YNiGa2 [Cmcm, orthorhombic], spin-orbit: if heavy by DFT (r2SCAN) => r2SCAN electron-phonon resistivity at 300 K in the lowest-resistivity direction, including any SOC correction 15.52 uOhm cm, ratio of worst-direction to best-direction resistivity in r2SCAN, after any SOC correction 2.18, phonon-limited resistivity at 77 K from the Ziman formula (r2SCAN, including any spin-orbit correction) 3.85 uOhm cm, phonon-limited TCR at 300 K (r2SCAN, including any SOC correction) 0.357 % per K, Drude relaxation time at 300 K (r2SCAN, with any spin-orbit correction) 13.4 fs, unscreened free-carrier plasma energy (r2SCAN meta-GGA, any SOC correction included) 4.00 eV
Cu2Ta4O11 [P21/m] by r2SCAN+U => net magnetization 0.00 μB per atom